Calculated properties

pyrochlore lutetium titanate, wavelength: 193
functional: HSE06 with independent particles
absorption coefficient at 193 nm on HSE06's bands: 57.70 per μm
electronic permittivity by independent particles on HSE06's bands: 4.59
Abbe number on HSE06's bands: 26.7

tetragonal MnNd$_{2}$BaSeS$_{4}$ (#140), wavelength: 193
functional: HSE06 with independent particles
absorption coefficient at 193 nm on HSE06's bands: 122.45 per μm
electronic permittivity by independent particles on HSE06's bands: 6.27

rhombohedral OsCrPb$_{2}$O$_{6}$ (#148), wavelength: 193
functional: HSE06 with independent particles
absorption coefficient at 193 nm on HSE06's bands: 87.82 per μm
electronic permittivity by independent particles on HSE06's bands: 6.72

cubic zirconium oxysulfide, wavelength: 193
functional: HSE06 with independent particles
absorption coefficient at 193 nm on HSE06's bands: 115.12 per μm
electronic permittivity by independent particles on HSE06's bands: 6.31
Abbe number on HSE06's bands: 18.7

monoclinic FeCoLi$_{2}$O$_{4}$ (#10), wavelength: 193
functional: HSE06 with independent particles
absorption coefficient at 193 nm on HSE06's bands: 90.07 per μm
electronic permittivity by independent particles on HSE06's bands: 4.41
Abbe number on HSE06's bands: 19.1